Simulation summary

compound & space group & case & method & diffusion barrier of selenium vacancies along the easiest route, computed with a machine-learning force field (MLFF) [eV] \\
\hline
Ca4TeSe3 & R-3m & ion: Se, by: vacancy, directions: 1 & a learned potential (on structures that it relaxed and DFT didn't) & 1.70 \\